DFT results

compound & case & functional & remark & result \\
\hline
alpha-AlF3 (01-12), 6-fold coordinated site & ligand transfer F* + NbCl5 → Cl* + NbFCl4, which hands Cl to a top Al atom (originally bonded to 6 F), lateral cell area of 1.92 nm² & rev-vdW-DF2//r²SCAN+rVV10 & not checked against measurements & energy of the deepest well located, relative to the separated reactants -1.66 eV; energy change from the most tightly bound state found to the separated products 1.79 eV \\
(100) crystal plane of beta-phase ZrF4, as a surface & ligand transfer F* + Al(CH3)3 → CH3* + AlF(CH3)2, which hands CH3 to a top Zr atom (originally bonded to 6 F; already with 1 CH3 in place of as many F), lateral cell area of 1.54 nm² & RPBE//r²SCAN+rVV10 & not checked against measurements & energy of the deepest well located, relative to the separated reactants 0.17 eV \\
ScF3(100) at its fivefold site & ligand transfer F* + SiCl4 → Cl* + SiFCl3, which hands Cl to a top Sc atom (originally bonded to 5 F), 1.62 nm² cell & r²SCAN+rVV10 & not checked against measurements & energy of the deepest well located, relative to the separated reactants -1.34 eV; energy change from the most tightly bound state found to the separated products 0.84 eV \\
fluorinated bixbyite In2O3(111), F areal density 3.4 × 10¹⁴ cm⁻² & ligand transfer F* + HBr → Br* + HF, which hands Br to a top In atom (originally bonded to 3 O and 3 F), lateral cell area of 1.78 nm² & ωB97M-V//r²SCAN+rVV10 & not checked against measurements & energy of the deepest well located, relative to the separated reactants -1.88 eV; energy change from the most tightly bound state found to the separated products 1.01 eV \\
surface-fluorinated β-Ga2O3(010), 11.6 F nm⁻² & ligand transfer F* + AlCl3 → Cl* + AlFCl2, which hands Cl to a top Ga atom (originally bonded to 3 F and 2 O), lateral cell area of 1.37 nm² & ωB97M-V//r²SCAN+rVV10 & not checked against measurements; the surface is metastable, as it has a lower form & energy of the deepest well located, relative to the separated reactants -3.12 eV; energy change from the most tightly bound state found to the separated products 2.51 eV \\
HfF4(100) & ligand transfer F* + Ga(CH3)3 → CH3* + GaF(CH3)2, which hands CH3 to a top Hf atom (originally bonded to 6 F), 1.52 nm² cell & rev-vdW-DF2//r²SCAN+rVV10 & not checked against measurements & energy of the deepest well located, relative to the separated reactants -0.93 eV; energy change from the most tightly bound state found to the separated products 1.87 eV \\
non-crystalline Al2O3 with 7.2 F atoms per square nanometre & ligand transfer F* + Zn(CH3)2 → CH3* + ZnF(CH3), which hands CH3 to a top Al atom (originally bonded to 2 O and 2 F), lateral cell area of 1.11 nm² & r²SCAN+rVV10 & not checked against measurements; one patch of a glass that a learned potential made; the surface is metastable, as it has a lower form & energy of the deepest well located, relative to the separated reactants -1.19 eV; energy change from the most tightly bound state found to the separated products 1.93 eV \\
non-crystalline SiO2 with 4.1 F atoms per square nanometre & ligand transfer F* + Al(C2H5)3 → C2H5* + AlF(C2H5)2, which hands C2H5 to a top Si atom (originally bonded to 3 O and 1 F), lateral cell area of 1.45 nm² & RPBE//r²SCAN+rVV10 & not checked against measurements; one patch of a glass that a learned potential made; the surface is metastable, as it has a lower form & energy of the deepest well located, relative to the separated reactants -0.40 eV; energy change from the most tightly bound state found to the separated products -0.35 eV \\
InF3 (01-12) surface & ligand transfer F* + GaCl3 → Cl* + GaFCl2, which hands Cl to a top In atom (originally bonded to 6 F), lateral cell area of 1.17 nm² & ωB97M-V//r²SCAN+rVV10 & not checked against measurements & energy of the deepest well located, relative to the separated reactants -2.14 eV; energy change from the most tightly bound state found to the separated products 2.17 eV \\